Computed values

With HSE06 ΔSCF on r2SCAN geometries, we obtain for Cu(Al) in Al1 As1 (charge -2, atom: As with 1 Cu at 2.39 Å and 3 Al at 2.41 Å, 2.4 Å from the defect) (remark: such values missed their lab check; one k-point can split like atoms by about 0.3 eV) an As 3d XPS chemical shift relative to the defect-free host of -1.21 eV. Calculations on Pd on Mo's site in 2H-MoSe2 (space group P63/mmc) with DD-RSH-CAM (remark: less sure for a partly filled d or f shell) yield a (+1/0) CTL above the VBM of 0.14 eV, a (+1/0) CTL below the CBM of 1.24 eV, a (0/−1) CTL above the VBM of 0.66 eV and a (0/−1) CTL below the CBM of 0.72 eV. With PBEsol ΔSCF on r2SCAN+rVV10 geometries, we obtain for a C atom (bonded to H and 2 C) of intact adsorbed acetylacetone (enol) on hydroxylated anatase TiO2(001) surface (4.7 terminal OH/nm²) (surface coverage 0.78 nm⁻²) (remark: not checked against measurements; the real surface's full reconstruction is left out) a chemical shift ΔEb of the C 1s photoelectron line, taking C attached to H and 2 other C in gaseous acetylacetone as zero of 0.11 eV. Calculations on one He atom in non-crystalline CaMgSi2O6 with transition-state theory on PBE0-D3(BJ) on r2SCAN+rVV10 geometries (remark: not checked against measurements; a learned potential made the glass; uncertain by an order of magnitude or more; a real film may be far more permeable; in some cells what the saddle joins is unconfirmed, or the barrier is only a lower bound for its path) yield a log10 permeability in mol/(m s Pa) at 25 °C (dilute-gas limit, median of 5 cells) of -28.3, a log10 permeability in mol/(m s Pa) at 200 °C (dilute-gas limit, median of 5 cells) of -22.7, a log10 permeability in mol/(m s Pa) at 400 °C (dilute-gas limit, median of 5 cells) of -19.9 and a log10 permeability in mol/(m s Pa) at 900 °C (dilute-gas limit, median of 5 cells) of -17.1.